Simulation summary

[Boltzmann equation in r2SCAN+U] Cu10SrO6 (C2, No. 5): fraction of the lattice thermal conductivity from wave-like tunneling at 300 K in r2SCAN with a Hubbard U correction = 41 %, r2SCAN+U Boltzmann-transport phonon thermal conductivity anisotropy factor (highest/lowest direction) at T = 300 K = 1.32, r2SCAN+U BTE phonon thermal conductivity κph in the direction of poorest heat conduction at 300 K = 0.91 W m-1 K-1, mean fractional phonon linewidth ⟨Γ/ω⟩ at T = 300 K from r²SCAN+U = 3.4 %, κl,avg (300 K, phonon BTE, r2SCAN+U) = 1.04 W m-1 K-1
[Boltzmann equation in r2SCAN+U] MoHf2O6 (P-1, No. 2): fraction of the lattice thermal conductivity from wave-like tunneling at 300 K in r2SCAN with a Hubbard U correction = 2 %, mean fractional phonon linewidth ⟨Γ/ω⟩ at T = 300 K from r²SCAN+U = 1.3 %
[Boltzmann equation in r2SCAN+U] V6Ni4Bi2Ag3NaO24 (I212121, No. 24): fraction of the lattice thermal conductivity from wave-like tunneling at 300 K in r2SCAN with a Hubbard U correction = 73 %, mean fractional phonon linewidth ⟨Γ/ω⟩ at T = 300 K from r²SCAN+U = 5.6 %
[Boltzmann equation in r2SCAN+U] Ca2AgNi2V2O8(AsO4) (Ibca): fraction of the lattice thermal conductivity from wave-like tunneling at 300 K in r2SCAN with a Hubbard U correction = 30 %, mean fractional phonon linewidth ⟨Γ/ω⟩ at T = 300 K from r²SCAN+U = 2.3 %